Computed values

## hydroxylated monoclinic ZrO2(-111) surface (4.5 bridging OH/nm²), surface Zr atom (bonded to 6 O, and to C of the adsorbate; 1.2 Å below the adsorbate-free surface's top heavy atom) beside intact adsorbed MgCp2, 0.75 nm⁻² coverage
r2SCAN on r2SCAN+rVV10 geometries results
remark: partly dissociated, with a bond stretched by over 18%; a bond of the surface opens
Q_Bader of Zr (ground state): 2.63 e